First-principles data

W$_2$CSi (Pmm2) by DFT (r2SCAN) -> near-Fermi-level density of states (DOS, window half-width ≈ 0.2 eV) 0.466 states/eV per atom, average Fermi velocity 3.450 10⁵ m/s, direction-averaged Drude plasma frequency 3.738 eV, (ρλ)_avg over directions 14.86 10⁻¹⁶ Ω m²
ordered Zr$_{0.5}$Hf$_{0.5}$C (P4/mmm) by PET-OMat-S (machine-learned potential) -> E$_{form}$ -1.0 eV atom⁻¹